RbPdF$_3$ (space group R$\bar{3}$m)
functional: HSE06 hybrid DFT
ΔH$_f$: -2.00 eV/atom

LiNbO3-type FeInO3 (space group R3c)
functional: r²SCAN+U
ΔH$_f$: -1.79 eV/atom